When Pd₆AuCu₂Sn₃ (Pmmm) (-1.5% biaxial strain in the (010) plane) is calculated with PBEsol, the lowest ω_opt(Γ) (< 0 if imaginary) is 58.29 cm^-1.
We ran LDA on PuIn2 (Fd-3m) and found that its lowest ω_opt(Γ) (< 0 if imaginary) is 39.90 cm^-1.
When CuCoGe (P6̄2m) is calculated with PET-OMat-S (machine-learned potential), the lowest ω_opt(Γ) (< 0 if imaginary) is 119.0 cm^-1.
When InAl₂ (P3̄m1) (-3% biaxial strain in the (0001) plane, other dimensions held) is calculated with PET-MAD-S 1.6 (machine-learned potential), the lowest ω_opt(Γ) (< 0 if imaginary) is 63.51 cm^-1.
We ran PET-OMat-S (machine-learned potential) on FeTlAl (I4mm) and found that its lowest ω_opt(Γ) (< 0 if imaginary) is 70.81 cm^-1.
We ran MACE-MPA-0 (machine-learned potential) on IrCuAl (Imma) and found that its lowest ω_opt(Γ) (< 0 if imaginary) is -92.13 cm^-1.
When TiRuNi₃Ga₃ (Amm2) is calculated with MACE-MPA-0 (machine-learned potential), the lowest ω_opt(Γ) (< 0 if imaginary) is 43.45 cm^-1.
We ran PBEsol on WTi₈ (I4/mmm) and found that its lowest ω_opt(Γ) (< 0 if imaginary) is -93.88 cm^-1.
We ran LDA on AgPO₃ (R3̄) and found that its lowest ω_opt(Γ) (< 0 if imaginary) is 98.03 cm^-1.
We ran PET-OMAD-S (machine-learned potential) on Cu₃Ga₂Sb (P4/mmm) (remark: doubtful: it relaxed to a cell whose proportions differ from the given one's by over 8%) and found that its lowest ω_opt(Γ) (< 0 if imaginary) is -47.20 cm^-1.
We ran MACE-MPA-0 (machine-learned potential) on SnC2N4 (Pn-3m) and found that its lowest ω_opt(Γ) (< 0 if imaginary) is -112.8 cm^-1.
We ran MACE-MPA-0 (machine-learned potential) on Zn₃PbTe₄ (Pm3̄m) and found that its lowest ω_opt(Γ) (< 0 if imaginary) is -60.09 cm^-1.